DD-r2SCAN run on cubic Sc2O3, fluorine–magnesium complex (F(O)–Mg(Sc)), ground-state structure at each charge state q (remark: the pair may not be bound; not checked against measurements) finished: relaxation volume (charge -2, Fermi level at the valence band top) = 4.2 Å³, relaxation volume (charge -2, Fermi level at the conduction band bottom) = 1.6 Å³, slope of the formation energy with tensile biaxial strain in the (001) plane (charge -2, Fermi level at the valence band top, minimum over orientations) = -58 meV/%, slope of the formation energy with tensile biaxial strain in the (001) plane (charge -2, Fermi level at the valence band top, maximum over orientations) = -51 meV/%, slope of the formation energy with tensile strain under uniaxial stress along [110] (charge -2, Fermi level at the valence band top, minimum over orientations) = -38 meV/%, slope of the formation energy with tensile strain under uniaxial stress along [110] (charge -2, Fermi level at the valence band top, maximum over orientations) = -7 meV/%
rev-vdW-DF2 run on reaction Cu(hfac)2* → Cu(hfac)* + hfac* on Al/Cu-terminated θ-CuAl2(101), hfac: hexafluoroacetylacetonate (remark: this method missed its lab check; the program warned about an electronic state; it probably has a faster way to split; no saddle was found on the path; further bonds break past the saddle; the top lies below the separated reactants or products) finished: energy of the proposed path's top relative to the gas-phase reactant = -3.88 eV
r2SCAN run on a-InGaZnO (In:Ga:Zn = 10:1:1), O atom (bonded to 3 In and 1 Zn; to 3 In without the defect; 3.63 Å from the defect) at interstitial H (charge -1; as a hydroxyl; nearest metals In at 2.5 Å, In at 2.7 Å, In at 2.8 Å, Ga at 2.8 Å and Ga at 2.9 Å) (remark: not checked against measurements; a learned potential made the glass; it may ionize in a larger cell; metals trap two of the electrons, and in HSE06 such forms are almost never as stable as charge +1; without the cell's charged background, about 0.2 eV higher per unit of positive charge; with the core hole its sign may differ) finished: initial-state O 1s binding-energy shift (relative to its element's mean in the defect-free film) = -0.16 eV, initial-state O 1s binding-energy shift (relative to the same atom without the defect) = -0.12 eV
transition-state theory on r2SCAN+rVV10 run on a-SiO2 with 2.1 OSiMe3/nm² and 2.1 OH/nm², etch step (*O)3Si(OH) + HCl(g) → (*O)3SiCl + H2O(g) (HCl replacing OH), initial d(Si-O) = 1.60, 1.61, 1.62, 1.65 Å at the reacting Si, 1.62 Å bond broken, cell area 1.45 nm² (remark: this method missed its lab check on barriers; one patch of a glass that a learned potential made; one site of one small amorphous model) finished: log10 of the rate of crossing the barrier in s⁻¹ (from the gas at 1 Torr, per free site, 25 °C) = -16.4, log10 of the rate of crossing the barrier in s⁻¹ (from the gas at 1 Torr, per free site, 250 °C) = -8.4, log10 of the rate of crossing the barrier in s⁻¹ (from the gas at 1 Torr, per free site, 600 °C) = -4.1, log10 of the rate constant of crossing the barrier in s⁻¹ (from the adsorbed state, 25 °C) = -11.5, log10 of the rate constant of crossing the barrier in s⁻¹ (from the adsorbed state, 250 °C) = -1.4, log10 of the rate constant of crossing the barrier in s⁻¹ (from the adsorbed state, 600 °C) = 4.0
PBEsol ΔSCF on r2SCAN+rVV10 geometries run on GaN(0001), with OH on three in four of the top Ga atoms and H2O on the rest, surface O atom (bonded to H, and to Si of the adsorbate; accepting 2 H bonds from O, donating an H bond to O; 1.4 Å above the adsorbate-free surface's top heavy atom) beside reacted SiMe3Cl (split into C3H10OSi (with OH from the slab, with no bond to the surface) and Cl (on Ga)), coverage 0.95 per nm² (remark: its lab check passed, but had no case like this; the slab has an unscreened polarization field; the surface is metastable, as it has a lower form; the slab's own field lowers the top's lines by roughly 0.2 eV against the substrate's; other products may be lower) finished: core-level O 1s binding energy (from the vacuum level of the adsorbate-free surface, calibrated to one measured line) = 536.59 eV
r2SCAN run on TiN (space group Fm-3m), ordered alloy with Sc substituting for 1 of 8 Ti atoms, neutral Ti7ScN8 cell of symmetry Fm-3m, in tension along [100], other stresses relaxed finished: volume change (at 15% tensile strain) = 10.2 %, volume change (at 17.5% tensile strain) = 11.9 %, volume change (at 20% tensile strain) = 13.7 %
PBEsol ΔSCF on r2SCAN+rVV10 geometries run on clean Cu(111), C atom (bonded to 3 H and O; one of 4 alike) of intact adsorbed Ge(OMe)4, coverage 1.14 × 10¹⁴ cm⁻² (remark: its lab check passed, but had no case like this; at best metastable, as a reacted form is lower; the hole is probably overscreened in this small cell; a charge-transfer final state, so the main line may lie higher) finished: core-level C 1s binding energy (from the Fermi level, calibrated to one measured line) = 286.07 eV
HISS + one-dimensional multiphonon theory with HSE06 coupling run on rutile SnO2 (space group P42/mnm), substitutional palladium impurity at the tin site, total spin moment of 0 μB in the 0 charge state and 1 μB in the -1 charge state (remark: the carrier changes its orbital on the way; from an extrapolated curve; such values missed their lab check badly, and real capture can be far faster) finished: direct multiphonon capture cross-section at 300 K (electron capture at charge 0) = 1.3e-15 cm²